Computed values

r²SCAN predicts that ScAuGe (space group P63mc) has an imaginary dielectric function ε_2 (interband only) at 3 eV of 18 and an imaginary dielectric function ε_2 (interband only) at 5 eV of 10. r²SCAN predicts that Sr3Ni2Cu2P4 (space group P-3m1) has an imaginary dielectric function ε_2 (interband only) at 0.5 eV of 26, an imaginary dielectric function ε_2 (interband only) at 0.75 eV of 11, an imaginary dielectric function ε_2 (interband only) at 1 eV of 9.6, an imaginary dielectric function ε_2 (interband only) at 1.25 eV of 6.5, an imaginary dielectric function ε_2 (interband only) at 1.5 eV of 13 and an imaginary dielectric function ε_2 (interband only) at 2 eV of 7.8. r²SCAN+rVV10 gives La4SbTe3 (space group I4/mmm) an imaginary dielectric function ε_2 (interband only) at 0.5 eV of 3.6, an imaginary dielectric function ε_2 (interband only) at 0.75 eV of 1.3, an imaginary dielectric function ε_2 (interband only) at 1 eV of 1.0, an imaginary dielectric function ε_2 (interband only) at 1.25 eV of 1.4, an imaginary dielectric function ε_2 (interband only) at 1.5 eV of 1.9 and an imaginary dielectric function ε_2 (interband only) at 2 eV of 4.5. r²SCAN predicts that YRh2Ge2 (space group P4/nmm) has an imaginary dielectric function ε_2 (interband only) at 3 eV of 9.1 and an imaginary dielectric function ε_2 (interband only) at 5 eV of 7.2. r²SCAN gives Ag4GeP10 (space group R3m) an imaginary dielectric function ε_2 (interband only) at 3 eV of 10 and an imaginary dielectric function ε_2 (interband only) at 5 eV of 13. r²SCAN+rVV10 gives Y2InSe (space group Cmcm) an imaginary dielectric function ε_2 (interband only) at 0.5 eV of 37, an imaginary dielectric function ε_2 (interband only) at 0.75 eV of 34, an imaginary dielectric function ε_2 (interband only) at 1 eV of 26, an imaginary dielectric function ε_2 (interband only) at 1.25 eV of 19, an imaginary dielectric function ε_2 (interband only) at 1.5 eV of 11 and an imaginary dielectric function ε_2 (interband only) at 2 eV of 9.6. r²SCAN predicts that Hf2CuGe2 (space group C2/m) has an imaginary dielectric function ε_2 (interband only) at 3 eV of 16 and an imaginary dielectric function ε_2 (interband only) at 5 eV of 11. r²SCAN+rVV10 gives SnGeAsP (space group P3m1) an imaginary dielectric function ε_2 (interband only) at 0.5 eV of 0.00, an imaginary dielectric function ε_2 (interband only) at 0.75 eV of 0.39, an imaginary dielectric function ε_2 (interband only) at 1 eV of 5.5, an imaginary dielectric function ε_2 (interband only) at 1.25 eV of 21, an imaginary dielectric function ε_2 (interband only) at 1.5 eV of 19 and an imaginary dielectric function ε_2 (interband only) at 2 eV of 21. r²SCAN predicts that HfCoBC (space group P4/nmm) has an imaginary dielectric function ε_2 (interband only) at 0.5 eV of 30, an imaginary dielectric function ε_2 (interband only) at 0.75 eV of 31, an imaginary dielectric function ε_2 (interband only) at 1 eV of 31, an imaginary dielectric function ε_2 (interband only) at 1.25 eV of 33, an imaginary dielectric function ε_2 (interband only) at 1.5 eV of 30 and an imaginary dielectric function ε_2 (interband only) at 2 eV of 21. r²SCAN gives Y3Zn2 (space group P4/mmm) an imaginary dielectric function ε_2 (interband only) at 0.5 eV of 57, an imaginary dielectric function ε_2 (interband only) at 0.75 eV of 29, an imaginary dielectric function ε_2 (interband only) at 1 eV of 23, an imaginary dielectric function ε_2 (interband only) at 1.25 eV of 21, an imaginary dielectric function ε_2 (interband only) at 1.5 eV of 19 and an imaginary dielectric function ε_2 (interband only) at 2 eV of 15. r²SCAN predicts that CaMg4In15 (space group P4/mmm) has an imaginary dielectric function ε_2 (interband only) at 3 eV of 5.3 and an imaginary dielectric function ε_2 (interband only) at 5 eV of 1.4. r²SCAN gives Hf3Zn2Al3 (space group Cmcm) an imaginary dielectric function ε_2 (interband only) at 0.5 eV of 76, an imaginary dielectric function ε_2 (interband only) at 0.75 eV of 41, an imaginary dielectric function ε_2 (interband only) at 1 eV of 33, an imaginary dielectric function ε_2 (interband only) at 1.25 eV of 30, an imaginary dielectric function ε_2 (interband only) at 1.5 eV of 23 and an imaginary dielectric function ε_2 (interband only) at 2 eV of 18.